Simulation summary

compound, space group, functional, result
AuNbSe4, P21/c, r2SCAN+rVV10, ρ_calc 7.47 g/cm3; E_compound − E_competing phases 21 meV per atom; atomization energy per atom 4.11 eV/atom; DOS at the Fermi level 0.25 per eV per atom
gadolinium(II) oxide, P21/m, DFT (r2SCAN), net spin moment 0.0 μB per atom
FeCoAl2 (110) surface, P4/mmm, DFT (r2SCAN), specific surface energy 2.2 J m⁻²
BaSrNi2O4, I4/mmm, DFT (r2SCAN), atomic volume 14 Å^3/atom
SrLaMnRhO6, R3, r2SCAN+U, formation energy from the elements -2.5 eV/atom
ZnSc2CrO6, P-1, r2SCAN+U, atomic volume 12 Å^3/atom
GeV3OS4, P-1, r2SCAN+rVV10, formation energy from the elements -1.3 eV/atom
Nb12MoSn3 (114) surface, Pmmm, DFT (r2SCAN), WF 4.0 eV